Simulation summary

At the r²SCAN+rVV10 on rev-vdW-DF2 geometries level, an ordered monolayer of the phosphonic acid C11H25O3P (R-PO(OH)2 → RPO3H* + H*, R = undecyl, H* on a surface anion) on clean GaN(10-10) surface (2.43 × 10¹⁴ molecules/cm², 2 per cell) (remark: not checked against measurements; protons moved, so the layer isn't quite the equation's product) shows an energy change per molecule on reaction of the gas with the uncoated surface (negative if energy is released) of -6.27 eV.
According to r²SCAN+rVV10 on rev-vdW-DF2 geometries, an ordered monolayer of the thiol C11H25NS (R-SH → RS* + ½ H2, R = 11-aminoundecyl) on bare Ta(110) substrate (5.21 × 10¹⁴ molecules/cm², 2 per cell) (remark: not checked against measurements) has an energy change per molecule on reaction of the gas with the uncoated surface (negative if energy is released) of -3.88 eV and a bare-surface work function Φ0 of 5.02 eV.